When ZnO (P63mc) with As on 2.78% of the Zn sites (1.2×10²¹ cm⁻³) (periodic array of neutral dopants, at the undoped r2SCAN lattice, site symmetry m, no spin-orbit coupling) is calculated with r2SCAN meta-GGA (remark: the same calculation in HSE06 missed its lab check; another form is close in energy, and other methods may prefer it), the calculated bandgap shift upon doping, measured between the host-like band edges is 0.277 eV.
When Se-site-doped 2H-WSe₂ (P63/mmc) with an atomic ratio Si/(Se + Si) of 2.08% (6.7×10²⁰ cm⁻³) (neutral dopants periodically arranged in the layered bulk, cell fixed to the undoped r2SCAN+rVV10 one, spin-orbit interaction omitted) is calculated with r2SCAN on r2SCAN+rVV10 geometries (remark: not checked against measurements; other states lie between the host-like edges), the calculated bandgap shift upon doping, measured between the host-like band edges is 0.087 eV.
When beryllium-doped cubic BN (space group F-43m), 1.56% B-site substitution, 1.3×10²¹ cm⁻³ (neutral dopants in a periodic supercell, undoped r2SCAN lattice parameters, without SOC) is calculated with LAK on r2SCAN geometries (remark: the same calculation in HSE06 missed its lab check), the calculated bandgap shift upon doping, measured between the host-like band edges is -0.044 eV.
When O-doped AlAs (F-43m, 6.25% of As sites substituted, 1.4×10²¹ cm⁻³) (neutral impurities periodically arranged on sites of 3m symmetry, undoped crystal's r2SCAN cell dimensions, no spin-orbit interaction) is calculated with r2SCAN meta-GGA (remark: not checked against measurements; other states lie between the host-like edges), the calculated bandgap shift upon doping, measured between the host-like band edges is 0.152 eV.
We ran HSE06 on r2SCAN geometries on Pmc21 MgZnO₂ doped with 1.3×10^21 cm^-3 Hf on Mg sites (6.25% substitution) (ordered alloy, periodically repeated neutral dopants, lattice constants fixed at the undoped r2SCAN values, no SOC) (remark: this method missed its lab check) and found that its calculated bandgap shift upon doping, measured between the host-like band edges is -0.308 eV.
We ran r2SCAN meta-GGA on C-substituted AlSb (F-43m, 3.12% C occupancy on the Al site, 5.4×10²⁰ cm⁻³) (periodic doping, neutral charge state, lattice vectors held at pristine r2SCAN+rVV10 values, SOC off) (remark: not checked against measurements) and found that its calculated bandgap shift upon doping, measured between the host-like band edges is -0.022 eV.
We ran HSE06 on r2SCAN geometries on Zn₂SnO₄ (P₄₁₂₂) with In at 1.5×10²¹ cm⁻³ on 6.25% of Zn sites (neutral impurity under periodic boundary conditions, site surrounded by 6 O, site-symmetry group 2, cell held at the undoped r2SCAN lattice, without spin-orbit coupling) (remark: this method missed its lab check; another form is close in energy, and other methods may prefer it) and found that its calculated bandgap shift upon doping, measured between the host-like band edges is -0.204 eV.
We ran r2SCAN meta-GGA on InGaZnO₄ (space group R3m) doped with 1.4×10²¹ cm⁻³ Te on 11.1% of the In sites (host crystal with unmixed Ga and Zn layers at its undoped r2SCAN lattice constants, regularly spaced neutral dopants on sites with mirror symmetry only, without spin-orbit effects) (remark: the same calculation in HSE06 missed its lab check; another form is close in energy, and other methods may prefer it) and found that its calculated bandgap shift upon doping, measured between the host-like band edges is 0.317 eV.
We ran r2SCAN meta-GGA on Se-substituted GaP (F-43m, 1.56% Se occupancy on the P site, 3.9×10²⁰ cm⁻³) (neutral dopants in a periodic supercell, undoped r2SCAN lattice parameters, without SOC) (remark: the same calculation in HSE06 missed its lab check) and found that its calculated bandgap shift upon doping, measured between the host-like band edges is -0.011 eV.
We ran LAK on r2SCAN geometries on Bi-substituted GaSb (F-43m, 3.12% Bi occupancy on the Sb site, 5.5×10²⁰ cm⁻³) (periodic doping, neutral charge state, lattice vectors held at pristine r2SCAN+rVV10 values, SOC off) (remark: the same calculation in HSE06 missed its lab check) and found that its calculated bandgap shift upon doping, measured between the host-like band edges is -0.054 eV.
When InAlP₂ (P-4m2) with 6.25% Se substitution for P (1.4×10²¹ cm⁻³) (ordered alloy, periodically repeated neutral dopants, lattice constants fixed at the undoped r2SCAN values, no SOC) is calculated with HSE06 on r2SCAN geometries (remark: this method missed its lab check), the calculated bandgap shift upon doping, measured between the host-like band edges is -0.026 eV.
When sulfur-doped 4H-SiC (P6_3mc) with [S_Si] = 7.6×10²⁰ cm⁻³ (1.56% of that sublattice) (periodic dopant array (neutral), hexagonal site, first shell 4 C, lattice not relaxed for doping (undoped r2SCAN), Cs point group at the site, without SOC) is calculated with LAK on r2SCAN geometries (remark: not checked against measurements; another form is close in energy, and other methods may prefer it; other states lie between the host-like edges), the calculated bandgap shift upon doping, measured between the host-like band edges is -0.041 eV.
We ran r2SCAN on r2SCAN+rVV10 geometries on S-site-doped 2H-MoS₂ (P63/mmc) with an atomic ratio Br/(S + Br) of 1% (3.7×10²⁰ cm⁻³) (no SOC, bulk layered, periodic neutral dopants at the undoped r2SCAN+rVV10 lattice constants, m site) (remark: not checked against measurements; another form is close in energy, and other methods may prefer it; other states lie between the host-like edges) and found that its calculated bandgap shift upon doping, measured between the host-like band edges is -0.014 eV.
We ran LAK on r2SCAN+rVV10 geometries on W-site-doped 2H-WS₂ (P63/mmc) with an atomic ratio Mo/(W + Mo) of 4.17% (7.7×10²⁰ cm⁻³) (neutral dopants periodically arranged in the layered bulk, cell fixed to the undoped r2SCAN+rVV10 one, spin-orbit interaction omitted) (remark: the same calculation in HSE06 missed its lab check) and found that its calculated bandgap shift upon doping, measured between the host-like band edges is -0.006 eV.
We ran r2SCAN on r2SCAN+rVV10 geometries on W-site-doped 2H-WS₂ (P63/mmc) with an atomic ratio Hf/(W + Hf) of 4.17% (7.7×10²⁰ cm⁻³) (neutral dopants periodically arranged in the layered bulk, cell fixed to the undoped r2SCAN+rVV10 one, spin-orbit interaction omitted) (remark: not checked against measurements; its carriers just fill a band of the ordered array, and might be free in a random alloy) and found that its calculated bandgap shift upon doping, measured between the host-like band edges is -0.088 eV.
When Br-doped ZnSe (F-43m, 6.25% of Se sites substituted, 1.4×10²¹ cm⁻³) (neutral dopants in a periodic supercell, undoped r2SCAN lattice parameters, without SOC) is calculated with TASK on r2SCAN geometries (remark: the same calculation in HSE06 missed its lab check), the calculated bandgap shift upon doping, measured between the host-like band edges is -0.035 eV.
When GaSb (F-43m) with Sn on 3.12% of the Sb sites (5.5×10²⁰ cm⁻³) (periodic array of neutral dopants, at the undoped r2SCAN+rVV10 lattice, no spin-orbit coupling) is calculated with r2SCAN meta-GGA (remark: the same calculation in HSE06 missed its lab check), the calculated bandgap shift upon doping, measured between the host-like band edges is -0.021 eV.
When Tl-substituted GaP (F-43m, 3.12% Tl occupancy on the Ga site, 7.7×10²⁰ cm⁻³) (neutral dopants in a periodic supercell, undoped r2SCAN lattice parameters, without SOC) is calculated with LAK on r2SCAN geometries (remark: the same calculation in HSE06 missed its lab check), the calculated bandgap shift upon doping, measured between the host-like band edges is -0.044 eV.
When Se-doped BAs (F-43m, 6.25% of As sites substituted, 2.3×10²¹ cm⁻³) (neutral dopants in a periodic supercell, undoped r2SCAN lattice parameters, without SOC) is calculated with TASK on r2SCAN geometries (remark: the same calculation in HSE06 missed its lab check), the calculated bandgap shift upon doping, measured between the host-like band edges is -0.021 eV.
When cubic In₂O₃ (space group Ia-3) in which Hf replaces 1.56% of the In atoms (4.8×10²⁰ cm⁻³) (neutral impurity under periodic boundary conditions, site surrounded by 6 O, site-symmetry group 2, cell held at the undoped r2SCAN lattice, without spin-orbit coupling) is calculated with r2SCAN meta-GGA (remark: the same calculation in HSE06 missed its lab check; another form is close in energy, and other methods may prefer it), the calculated bandgap shift upon doping, measured between the host-like band edges is 0.036 eV.
We ran r2SCAN meta-GGA on B-substituted GaP (F-43m, 3.12% B occupancy on the Ga site, 7.7×10²⁰ cm⁻³) (neutral dopants in a periodic supercell, undoped r2SCAN lattice parameters, without SOC) (remark: the same calculation in HSE06 missed its lab check) and found that its calculated bandgap shift upon doping, measured between the host-like band edges is -0.040 eV.
We ran r2SCAN meta-GGA on silicon-doped cubic BN (space group F-43m), 1.56% N-site substitution, 1.3×10²¹ cm⁻³ (neutral impurities periodically arranged on sites of 3m symmetry, undoped crystal's r2SCAN cell dimensions, no spin-orbit interaction) (remark: not checked against measurements; another form is close in energy, and other methods may prefer it; other states lie between the host-like edges) and found that its calculated bandgap shift upon doping, measured between the host-like band edges is 0.177 eV.
We ran LAK on r2SCAN geometries on Se-substituted BP (F-43m, 1.56% Se occupancy on the P site, 6.7×10²⁰ cm⁻³) (neutral dopants in a periodic supercell, undoped r2SCAN lattice parameters, without SOC) (remark: the same calculation in HSE06 missed its lab check) and found that its calculated bandgap shift upon doping, measured between the host-like band edges is -0.023 eV.
When α-Ga2O3 (R-3c) with Al on 6.25% of the Ga sites (2.6×10²¹ cm⁻³) (periodic array of neutral dopants, at the undoped r2SCAN lattice, no spin-orbit coupling) is calculated with TASK on r2SCAN geometries (remark: the same calculation in HSE06 missed its lab check), the calculated bandgap shift upon doping, measured between the host-like band edges is 0.074 eV.
We ran TASK on r2SCAN geometries on rutile GeO2 (P42/mnm) with Nb on 4.17% of the Ge sites (1.5×10²¹ cm⁻³) (periodic array of neutral dopants, at the undoped r2SCAN lattice, no spin-orbit coupling) (remark: not checked against measurements; other states lie between the host-like edges) and found that its calculated bandgap shift upon doping, measured between the host-like band edges is 0.227 eV.
We ran HSE06 on r2SCAN geometries on Pmc21 MgZnO₂ doped with 1.3×10^21 cm^-3 Mo on Mg sites (6.25% substitution) (ordered alloy, periodic array of neutral dopants, at the undoped r2SCAN lattice, site symmetry 1, no spin-orbit coupling) (remark: this method missed its lab check; another form is close in energy, and other methods may prefer it) and found that its calculated bandgap shift upon doping, measured between the host-like band edges is -0.127 eV.
When MgZnO₂ (Pmc2₁) containing 6.6×10²⁰ cm⁻³ Sb dopants on Mg sites (Sb occupancy of 3.12% of the Mg sites) (ordered alloy, periodically repeated neutral dopants, lattice constants fixed at the undoped r2SCAN values, no SOC) is calculated with r2SCAN meta-GGA (remark: the same calculation in HSE06 missed its lab check), the calculated bandgap shift upon doping, measured between the host-like band edges is 0.148 eV.
We ran r2SCAN meta-GGA on Zn₂SnO₄ (P₄₁₂₂) with Al at 1.5×10²¹ cm⁻³ on 6.25% of Zn sites (neutral impurity under periodic boundary conditions, site surrounded by 6 O, site-symmetry group 2, cell held at the undoped r2SCAN lattice, without spin-orbit coupling) (remark: the same calculation in HSE06 missed its lab check) and found that its calculated bandgap shift upon doping, measured between the host-like band edges is -0.002 eV.
We ran r2SCAN meta-GGA on Se-substituted GaP (F-43m, 3.12% Se occupancy on the P site, 7.7×10²⁰ cm⁻³) (neutral dopants in a periodic supercell, undoped r2SCAN lattice parameters, without SOC) (remark: the same calculation in HSE06 missed its lab check) and found that its calculated bandgap shift upon doping, measured between the host-like band edges is -0.009 eV.
We ran HSE06 on r2SCAN geometries on Si (Fd-3m) with Ti on 3.12% of the Si sites (1.5×10²¹ cm⁻³) (periodic array of neutral dopants, at the undoped r2SCAN lattice, no spin-orbit coupling) (remark: this method missed its lab check; other states lie between the host-like edges) and found that its calculated bandgap shift upon doping, measured between the host-like band edges is 0.085 eV.
We ran r2SCAN meta-GGA on monoclinic β-Ga₂O₃ (C2/m) with 1.67% of the Ga atoms replaced by P (6.3×10²⁰ cm⁻³) (periodically repeated neutral dopants, site with 4 O neighbors and point symmetry m, r2SCAN lattice constants of the pristine host, no SOC) (remark: the same calculation in HSE06 missed its lab check) and found that its calculated bandgap shift upon doping, measured between the host-like band edges is -0.048 eV.
When Hg-doped GaAs (F-43m, 6.25% of Ga sites substituted, 1.4×10²¹ cm⁻³) (neutral dopants in a periodic supercell, undoped r2SCAN lattice parameters, without SOC) is calculated with HSE06 on r2SCAN geometries (remark: this method missed its lab check), the calculated bandgap shift upon doping, measured between the host-like band edges is -0.155 eV.